| Crystal | Case | Theory | Remark | Result |
|---|---|---|---|---|
| non-crystalline TiO2 with 4.1 OH groups per square nanometre and Ru(CO)3(tmm·H) grafted onto O by reaction of Ru(tmm)(CO)3 with a surface O-H group | reaction Ru(CO)3(tmm·H)* + H2 → RuH(CO)3(tmm·H)* + H* (with that H on an atom that held the fragment, and then RuC7H8O3 leaves to the gas), 1.46 nm² cell, gas at 10 Pa | transition-state theory on ωB97M-V//r2SCAN+rVV10 | not checked against measurements; a lower path may exist; one patch of a glass that a learned potential made | Arrhenius activation energy of the reaction from the adsorbed state (250 °C) 1.16 eV; log10 of the rate constant of the reaction from the adsorbed state in s⁻¹ (250 °C) 0.9; log10 of the reverse rate constant in s⁻¹ (250 °C) -0.7; log10 of the reaction probability per collision (250 °C) -12.7 |
| clean (111) facet of Cu | reaction Ru(tmm)(CO)3 → Ru(tmm)(CO)2* + CO* (Ru(tmm)(CO)3 = tricarbonyl(trimethylenemethane)ruthenium) at a full inhibitor layer of 1,3-dimethylimidazol-2-ylidene (bound by IMe → C5H7N2* + ½ H2; 3.4 per nm²), 1.48 nm² cell, gas at 10 Pa | transition-state theory on rev-vdW-DF2//r2SCAN+rVV10 | not checked against measurements; an unconfirmed saddle; with estimated vibrations | Arrhenius activation energy of the reaction from the adsorbed state (250 °C) 1.65 eV; log10 of the rate constant of the reaction from the adsorbed state in s⁻¹ (250 °C) -2.8; log10 of the reverse rate constant in s⁻¹ (250 °C) -0.6; log10 of the reaction probability per collision (250 °C) -18.0 |
| amorphous Si3N4 with 4.3 NH2 and 4.3 NH per nm² | reaction N-H* + Ru(EtCp)2 → N-Ru(EtCp)* + EtCpH (Ru(EtCp)2 = bis(ethylcyclopentadienyl)ruthenium) at a full inhibitor layer of benzoic acid (bound by PhCOOH + NH2* → C7H5O2* + NH3; 4.3 per nm²), less one molecule per cell,, 1.16 nm² cell, gas at 10 Pa | transition-state theory on HSE06-D3(BJ)//r2SCAN+rVV10 | not checked against measurements; from a constrained structure, not a true saddle; its edge-sharing tetrahedra may be unusually reactive; one patch of a glass that a learned potential made; the slab has a lower form; with estimated vibrations | Arrhenius activation energy of the reaction from the adsorbed state (250 °C) 5.59 eV; log10 of the rate constant of the reaction from the adsorbed state in s⁻¹ (250 °C) -40.9; log10 of the reaction probability per collision (250 °C) -52.2 |
| non-crystalline SiO2 with 4.1 surface OH groups per square nanometer | reaction C8H11O2Si* + H2 → C8H12O2Si + H* at a full inhibitor layer of trimethoxy(phenyl)silane (bound by SiPh(OMe)3 + H* → SiC8H11O2* + CH4O; 2.1 per nm²), 1.45 nm² cell, gas at 10 Pa | transition-state theory on ωB97M-V//r2SCAN+rVV10 | r2SCAN+rVV10 missed its lab check on layers' densities and losses; one patch of a glass that a learned potential made; the slab has a lower form | Arrhenius activation energy of the reaction from the adsorbed state (250 °C) 2.70 eV; log10 of the rate constant of the reaction from the adsorbed state in s⁻¹ (250 °C) -16.9; log10 of the reverse rate constant in s⁻¹ (250 °C) -1.3; Arrhenius activation energy of desorption of the gaseous product (250 °C) 0.74 eV; log10 of the rate constant of desorption of the gaseous product in s⁻¹ (250 °C) 11.7; log10 of the reaction probability per collision (250 °C) -29.3 |
| clean (0001) facet of Ru | reaction Ru(EtCp)2 → C14H17Ru* + H* (by C-H scission; Ru(EtCp)2 = bis(ethylcyclopentadienyl)ruthenium) at a full inhibitor layer of trimethylamine (bound by NMe3 → C3H8N* + ½ H2; 3.2 per nm²), 1.57 nm² cell, gas at 10 Pa | transition-state theory on optB88-vdW//r2SCAN+rVV10 | not checked against measurements; an unconfirmed saddle; with estimated vibrations | Arrhenius activation energy of the reaction from the adsorbed state (250 °C) 1.05 eV; log10 of the rate constant of the reaction from the adsorbed state in s⁻¹ (250 °C) 2.7; log10 of the reverse rate constant in s⁻¹ (250 °C) 7.0; log10 of the reaction probability per collision (250 °C) -7.5 |
| OH-terminated a-MoO3 (4.1 OH/nm²) as a model for molybdenum native oxide | reaction O-H* + MoCl5 → O-MoCl4* + HCl at a full inhibitor layer of aniline (bound by aniline + OH* → C6H6N* + H2O; 2.7 per nm²), 1.46 nm² cell, gas at 10 Pa | transition-state theory on rev-vdW-DF2//r2SCAN+rVV10 | not checked against measurements; a higher saddle may lie on the way; a structure isn't fully relaxed; from a constrained structure, not a true saddle; one patch of a glass that a learned potential made; with estimated vibrations | Arrhenius activation energy of the reaction from the adsorbed state (400 °C) 0.63 eV; log10 of the rate constant of the reaction from the adsorbed state in s⁻¹ (400 °C) 8.5; log10 of the reverse rate constant in s⁻¹ (400 °C) 9.2; log10 of the reaction probability per collision (400 °C) -2.2 |
| non-crystalline HfO2 with 6.7 surface OH groups per square nanometer | reaction O-H* + HfCl4 → O-HfCl3* + HCl at a full inhibitor layer of butanethiol (bound by BuSH + OH* → C4H9S* + H2O; 3.3 per nm²), less one molecule per cell,, 1.19 nm² cell, gas at 10 Pa | transition-state theory on rev-vdW-DF2//r2SCAN+rVV10 | not checked against measurements; an unconfirmed saddle; one patch of a glass that a learned potential made; with estimated vibrations | Arrhenius activation energy of the reaction from the adsorbed state (250 °C) 0.79 eV; log10 of the rate constant of the reaction from the adsorbed state in s⁻¹ (250 °C) 5.5; log10 of the reverse rate constant in s⁻¹ (250 °C) 10.1; log10 of the reaction probability per collision (250 °C) 0.0 |
| bare TiN(100) slab | reaction WCl5 → WCl4* + Cl*, 1.16 nm² cell, gas at 10 Pa | transition-state theory on rev-vdW-DF2//r2SCAN+rVV10 | this method missed its lab check on sticking probabilities; its electronic state is in doubt | Arrhenius activation energy of the reaction from the adsorbed state (250 °C) 0.92 eV; log10 of the rate constant of the reaction from the adsorbed state in s⁻¹ (250 °C) 4.0; log10 of the reverse rate constant in s⁻¹ (250 °C) 2.9; log10 of the forward rate per site in s⁻¹, ignoring the reverse reaction (250 °C) 3.7 |
| clean (110) facet of Mo | reaction Mo(CO)6 → Mo(CO)5* + CO* at a full inhibitor layer of hexanethiol (bound by HexSH → C6H13* + S* + ½ H2; 2.6 per nm²), 1.54 nm² cell, gas at 10 Pa | transition-state theory on r2SCAN+rVV10 | not checked against measurements; from a constrained structure, not a true saddle; other bonds change too; the inhibitors move aside, over an unknown barrier; the top may be a constrained point on the way into the layer; with estimated vibrations | Arrhenius activation energy of the reaction from the adsorbed state (250 °C) 0.53 eV; log10 of the prefactor of the reaction from the adsorbed state in s⁻¹ (250 °C) 10.8; log10 of the rate constant of the reaction from the adsorbed state in s⁻¹ (250 °C) 5.7; log10 of the reverse rate constant in s⁻¹ (250 °C) -1.6; log10 of the forward rate per site in s⁻¹, ignoring the reverse reaction (250 °C) -1.8 |
| clean (110) facet of W | reaction Hf(NMe2)4 → C8H23HfN4* + H* (by C-H scission; Hf(NMe2)4 = tetrakis(dimethylamido)hafnium) at a full inhibitor layer of diethyl sulfide (bound by Et2S → C2H5S* + C2H5*; 2.7 per nm²), less one molecule per cell,, 1.48 nm² cell, gas at 10 Pa | transition-state theory on rev-vdW-DF2//r2SCAN+rVV10 | not checked against measurements; an unconfirmed saddle; the inhibitors move aside, over an unknown barrier; with estimated vibrations | Arrhenius activation energy of the reaction from the adsorbed state (250 °C) 0.36 eV; log10 of the rate constant of the reaction from the adsorbed state in s⁻¹ (250 °C) 5.1; log10 of the reverse rate constant in s⁻¹ (250 °C) 5.9; log10 of the reaction probability per collision (250 °C) -7.4 |
| H-terminated Si0.5Ge0.5(100)-(2×1) (one H per dimer atom) | reaction Ge-H* + SiH4 → Ge-SiH3* + H2, 1.22 nm² cell, gas at 10 Pa | transition-state theory on HSE06-D3(BJ)//r2SCAN+rVV10 | r2SCAN+rVV10 missed its lab check on sticking probabilities; one random arrangement of the alloy | Arrhenius activation energy of the reaction from the adsorbed state (250 °C) 2.00 eV; log10 of the rate constant of the reaction from the adsorbed state in s⁻¹ (250 °C) -7.4; log10 of the reverse rate constant in s⁻¹ (250 °C) -11.1; log10 of the reaction probability per collision (250 °C) -19.2 |
| non-crystalline Al2O3 with 7.2 surface OH groups per square nanometer | reaction O-H* + Mo(PhEt)2 → O-Mo(PhEt)(PhEt·H)* (Mo(PhEt)2 = bis(ethylbenzene)molybdenum) at a full inhibitor layer of (dimethylamino)trimethylsilane (bound by SiMe3(NMe2) + H* → SiC3H9* + C2H7N; 2.7 per nm²), 1.11 nm² cell, gas at 10 Pa | transition-state theory on optB88-vdW//r2SCAN+rVV10 | not checked against measurements; a spectator ligand has slipped on or left its metal; crowded by its periodic images; one patch of a glass that a learned potential made; the slab has a lower form; with estimated vibrations | Arrhenius activation energy of the reaction from the adsorbed state (250 °C) 4.13 eV; log10 of the rate constant of the reaction from the adsorbed state in s⁻¹ (250 °C) -27.6; log10 of the forward rate per site in s⁻¹, ignoring the reverse reaction (250 °C) -31.8 |
| clean (111) facet of Pt | reaction SiMe3(NMe2) → C5H14NSi* + H* (by C-H scission; SiMe3(NMe2) = (dimethylamino)trimethylsilane), 1.07 nm² cell, gas at 10 Pa | transition-state theory on rev-vdW-DF2//r2SCAN+rVV10 | this method missed its lab check on sticking probabilities; its electronic state is in doubt | Arrhenius activation energy of the reaction from the adsorbed state (250 °C) 0.51 eV; log10 of the rate constant of the reaction from the adsorbed state in s⁻¹ (250 °C) 6.8; log10 of the reverse rate constant in s⁻¹ (250 °C) 4.8; log10 of the reaction probability per collision (250 °C) -1.0 |